orthorhombic In<sub>4</sub>RhNiEu<sub>2</sub> (space group Amm2, No. 38) / r²SCAN / plasma frequency 3.52 eV / rms Fermi velocity 3.88 ×10⁵ m/s / resistivity times mean free path 17.6 ×10⁻¹⁶ Ω m² / lowest plasma frequency 3.36 eV / highest plasma frequency 3.82 eV / resistivity times mean free path along best axis 13.9 ×10⁻¹⁶ Ω m²
C13H11BrN2O (space group P-1) / r2SCAN+rVV10 / energy of formation -0.05 eV per atom